With r²SCAN, we obtain for Cu on an Al site at the Al-terminated θ-CuAl2(001)/N-terminated WC-type TaN(0001) coincidence interface (one antisite atom per 1.08 nm², 3:15 coincidence of surface cells, 15° rotation, TaN strained by 0.1% and -3.7%) (remark: not checked against measurements; an idealized interface, with no sites tried inside the TaN; the fracture surfaces are metastable; the conductor would break within itself first) a ΔE_seg (free surface) for an antisite atom moving from a bulk CuAl2 substitutional site onto the CuAl2 fracture surface, negative if bound of -1.36 eV.